{"formula": "CaCuPtO4", "sg": "Imma", "case": "neutral Pt vacancy, 28-atom cell", "xc": "LDA+U", "remark": "doubtful: the moment doesn't fit the electron count, so bands are partly filled on this k-mesh", "net spin moment of the cell [μB]": 1.461, "largest spin moment on one atom [μB]": 0.320}
{"formula": "FeBiO4", "sg": "I41md", "case": "(110) surface, 7.3 Å film", "xc": "r²SCAN", "net magnetic moment [μB/atom]": 0.50}
{"formula": "TlO3Cl", "sg": "R3m", "case": "(11-20) surface, 11.9 Å film", "xc": "HSEsol", "theoretical band gap [eV]": 5.52}
{"formula": "monoclinic monocalcium aluminate (CaAl2O4)", "sg": "P21/m, no. 11", "case": "beryllium on the aluminum site (site 2 of 2), 1 in every 8 substituted", "xc": "DD-r2SCANH", "theoretical widest gap near the Fermi level [eV]": 6.126, "theoretical gap between filled and empty levels [eV]": 1.796, "largest spin moment on one atom [μB]": 0.708}
{"formula": "orthorhombic yttrium copper oxide (YCuO3)", "sg": "Pnma, no. 62", "xc": "r²SCAN", "theoretical smallest direct gap [eV]": 0.585}
{"formula": "ScBiTe3", "case": "neutral Sc-on-Bi antisite in a sheet, 35-atom cell", "xc": "LDA", "remark": "doubtful", "electron affinity [eV]": 4.80}
{"formula": "TiCoSi4", "sg": "R-3m", "case": "Ge substituting for Si (6-fold site), 1 in 16", "xc": "PBEsol", "density of states within about 0.4 eV of the Fermi level [states/eV per atom]": 0.343}
{"formula": "tetragonal sodium cadmium titanium oxide (Na2CdTiO4)", "sg": "I-4, no. 82", "case": "(100) surface plane, t_film = 7.6 Å", "xc": "HSE06", "electron affinity [eV]": 3.22}
{"formula": "rhombohedral intermetallic Hf2MnCo3", "sg": "R-3m, no. 166", "case": "neutral hafnium vacancy, calculated in a cell of 24 atoms", "xc": "PBEsol", "mean outward shift of the defect site's first shell of neighbours [Å]": -0.038, "largest shift of a host atom [Å]": 0.494}
{"formula": "hexagonal SnZnSeTe", "sg": "P63mc, no. 186", "xc": "rVV10", "volume [Å³/atom]": 31.2}
{"formula": "WC-type molybdenum mononitride", "sg": "P-6m2, no. 187", "xc": "WC", "density of states within about 0.4 eV of the Fermi level [states/eV per atom]": 0.560}
{"formula": "hexagonal strontium copper phosphide (SrCuP)", "sg": "P-6m2, no. 187", "xc": "AM05", "density of states within about 0.4 eV of the Fermi level [states/eV per atom]": 0.252}
{"formula": "monoclinic TiBrCl", "sg": "Cm, no. 8", "xc": "HSE06+D3", "volume [Å³/atom]": 21.0}
{"formula": "Zr2N2O", "sg": "C2/m", "case": "(010) surface, 8.5 Å film", "xc": "LDA", "electron affinity [eV]": 3.58}
{"formula": "rhombohedral intermetallic MnGa4", "sg": "R-3m, no. 166", "case": "chromium on the manganese site, 1 in every 6 substituted", "xc": "PBEsol", "density of states within about 0.4 eV of the Fermi level [states/eV per atom]": 0.379, "spin polarisation near the Fermi level [%]": 2.56, "net spin moment of the cell [μB]": 0.665, "largest spin moment on one atom [μB]": 0.959}
{"formula": "Ag4Cu", "sg": "I4/mmm", "case": "Au substituting for Ag (next to 8 Ag and 4 Cu), 1 in 20", "xc": "HISS", "density of states within about 0.4 eV of the Fermi level [states/eV per atom]": 0.218}
{"formula": "triclinic intermetallic Ba5Sr4Ca4", "sg": "P-1, no. 2", "case": "neutral calcium vacancy (site 1 of 2), calculated in a cell of 26 atoms", "xc": "HSE06", "density of states within about 0.4 eV of the Fermi level [states/eV per atom]": 1.157}
{"formula": "monoclinic Pt5PdGe2Si", "sg": "Cm, no. 8", "xc": "optB86b-vdW", "density of states within about 0.4 eV of the Fermi level [states/eV per atom]": 0.222}
{"formula": "RbPS3", "sg": "Immm", "case": "Sn substituting for P, 1 in 8", "xc": "r²SCAN", "substitution energy [eV]": 1.46}
{"formula": "L12-ordered Au3Cu", "case": "aluminum on the copper site, 1 in every 8 substituted", "xc": "r²SCAN", "density of states within about 0.4 eV of the Fermi level [states/eV per atom]": 0.291}
{"formula": "B2 iron monoaluminide", "case": "iridium on the aluminum site, 1 in every 16 substituted", "xc": "PBEsol+DMFT", "largest lasting moment of a d shell in the paramagnet [μB]": 0.592, "largest instantaneous moment of a d shell [μB]": 1.764}
{"formula": "tetragonal intermetallic Ti5Co3", "sg": "P4/mmm, no. 123", "case": "nickel on the cobalt site (13-fold site), 1 in every 12 substituted", "xc": "r2SCAN+rVV10", "density of states within about 0.4 eV of the Fermi level [states/eV per atom]": 0.779, "spin polarisation near the Fermi level [%]": 15.37, "net spin moment of the cell [μB]": 7.535, "largest spin moment on one atom [μB]": 1.371}
{"formula": "orthorhombic magnesium mercury telluride (MgHg2Te3)", "sg": "Cmc21, no. 36", "case": "(100) surface plane, t_film = 13.7 Å", "xc": "r2SCAN+SOC", "remark": "doubtful: it includes the strain energy of another functional's geometry", "surface energy [J/m2]": 0.12}
{"formula": "cubic Sb5Se8(001)", "sg": "F-43m, no. 216", "case": "t_film = 11.7 Å", "xc": "TM", "work function [eV]": 4.69}